Formula  Symmetry  Case  Functional  Remark  Result
(11-20)-oriented NiFeMn surface  P3m1, No. 156  3.7 Å film  r2SCAN  doubtful  average DOS within approximately ±0.2 eV of the Fermi level 1.627 states/eV per atom
LiFeP  P4/nmm  (100) surface, 9.1 Å film  PBE  doubtful  average DOS within approximately ±0.2 eV of the Fermi level 0.679 states/eV per atom
Y₂C₂IBr  Cm, No. 8  -  r2SCAN  -  average DOS within approximately ±0.2 eV of the Fermi level 0.270 states/eV per atom
HfNbSe4  P2/m  -  optB86b-vdW  -  average DOS within approximately ±0.2 eV of the Fermi level 0.428 states/eV per atom
(110)-oriented BiInIr surface  F-43m, No. 216  4.6 Å film  LDA  -  average DOS within approximately ±0.2 eV of the Fermi level 0.619 states/eV per atom
(100)-oriented PbAu₂Ca₂ surface  P4/mbm, No. 127  7.9 Å film  LDA  doubtful  average DOS within approximately ±0.2 eV of the Fermi level 0.556 states/eV per atom
Ag3Sb  Pmmn  -  r²SCAN+D4  -  average DOS within approximately ±0.2 eV of the Fermi level 0.208 states/eV per atom
Cu2Sb-type MnAlGe  P4/nmm  (001) surface, 17.5 Å film  PBEsol  -  average DOS within approximately ±0.2 eV of the Fermi level 0.514 states/eV per atom; spin polarisation of the electronic states near the Fermi level -23.66 %; largest on-site spin moment 1.992 μ_B
θ-tantalum(III) nitride  -  -  PBE  -  average DOS within approximately ±0.2 eV of the Fermi level 0.033 states/eV per atom
L11 NiCu  R-3m  (10-10) surface, 5.7 Å film  PBEsol  -  average DOS within approximately ±0.2 eV of the Fermi level 1.112 states/eV per atom; largest on-site spin moment 0.618 μ_B
CrB-type YGe  Cmcm  (010) surface, 10.8 Å film  PW91  -  average DOS within approximately ±0.2 eV of the Fermi level 0.577 states/eV per atom
(110)-oriented face-centered cubic titanium surface  -  4.3 Å film  r2SCAN  -  average DOS within approximately ±0.2 eV of the Fermi level 0.943 states/eV per atom
(001)-oriented molybdenum surface  -  6.3 Å film  PW91  -  average DOS within approximately ±0.2 eV of the Fermi level 1.307 states/eV per atom
CoNiAs2  P-3m1  (11-20) surface, 5.4 Å film  PBEsol  -  average DOS within approximately ±0.2 eV of the Fermi level 0.805 states/eV per atom
(100)-oriented Os₂LaSi₂ surface  I4/mmm, No. 139  4.2 Å film  WC  -  average DOS within approximately ±0.2 eV of the Fermi level 1.093 states/eV per atom
(11-20)-oriented ZnCuS₂ surface  P3m1, No. 156  3.8 Å film  PBE  -  average DOS within approximately ±0.2 eV of the Fermi level 0.382 states/eV per atom